gallium arsenide GaAs, B-Ga pair (B_Ga–Ga_As), charge +1, spin 1/2, about Cs symmetry, nucleus: As with 4 Ga at 2.45 to 2.48 Å, 3.79 Å from the atom with the most spin, mean of 2 alike; PBEsol on HSE06 geometries (remark: probably depends on the cell's size; the isotropic part lacks core polarization; in a test radical the isotropic part was over 25% off the all-electron value); isotropic ⁷⁵As hyperfine coupling a 26.8 MHz; axial ⁷⁵As hyperfine coupling b (A∥ = a + 2b) 10.9 MHz
gallium nitride GaN, As-Sc pair (As_N–Sc_Ga), charge +2, spin 1, about Cs symmetry, nucleus: As with 3 Ga at 2.39 to 2.41 Å and 1 Sc at 2.52 Å, part of the defect and with the most spin; HSE06 (remark: the isotropic part lacks core polarization; in a test radical the isotropic part was over 25% off the all-electron value); isotropic ⁷⁵As hyperfine coupling a -44.1 MHz; axial ⁷⁵As hyperfine coupling b (A∥ = a + 2b) -86.7 MHz